First-principles data

* h-boron nitride, nitrogen-on-boron antisite defect (N_{B}), at the measured lattice, charge -1, spin 1/2, about Cs symmetry, nucleus: N with 1 N at 1.42 Å and 2 B at 1.43 to 1.47 Å, 1.42 Å from the atom with the most spin, mean of 2 alike: r2SCAN on HSE06 geometries (remark: a lower, rearranged state exists; in a test radical the isotropic part was over 25% off the all-electron value) isotropic ¹⁴N hyperfine coupling a -2.93 MHz, axial ¹⁴N hyperfine coupling b (A∥ = a + 2b) 1.03 MHz
* aluminum nitride, yttrium–germanium complex (Y_{Al}–Ge_{Al}), charge 0, spin 1/2, about C1 symmetry, nucleus: N with 3 Al at 1.87 to 1.92 Å and 1 Ge at 1.95 Å, 1.95 Å from the atom with the most spin: DD-PBE0 on HSE06 geometries (remark: this charge is never the stable one) isotropic ¹⁴N hyperfine coupling a 62.9 MHz, axial ¹⁴N hyperfine coupling b (A∥ = a + 2b) 5.60 MHz, quadrupole coupling eQVzz/h of ¹⁴N 1.63 MHz, net spin on the atom (in its Voronoi cell) 0.127 electrons
* wurtzite GaN (P63mc), Re on Ga's site, charge +3, spin 1/2, about Cs symmetry, nucleus: N with 1 Re at 1.86 Å and 3 Ga at 2.06 to 2.14 Å, 1.86 Å from the atom with the most spin: PBEsol on HSE06 geometries isotropic ¹⁴N hyperfine coupling a -1.31 MHz, axial ¹⁴N hyperfine coupling b (A∥ = a + 2b) 2.36 MHz, net spin on the atom (in its Voronoi cell) 0.046 electrons